Crystal	System	Method	Remark	Core-level Cu 2p3/2 binding energy (from the Fermi level, calibrated to one measured line) [eV]	Core-level Cu 2p3/2 binding-energy shift (relative to the substrate's own line) [eV]	Initial-state part of the Cu 2p3/2 shift (relative to the substrate's own line) [eV]	Final-state (screening) part of the Cu 2p3/2 shift (relative to the substrate's own line) [eV]
clean Cu(111) surface	surface Cu atom (bonded to 9 Cu, and to Cl of the adsorbate; 0.1 Å above the adsorbate-free surface's top heavy atom; one of 6 alike) beside reacted GaCl3 (split into ClGa (on Cu) and 2 × Cl (on Cu)), adsorbate coverage of 1.14 per nm²	r²SCAN ΔSCF on r²SCAN+rVV10 geometries	its lab check passed, but had no case like this; other products may be lower	932.56	-0.24	-0.37	0.13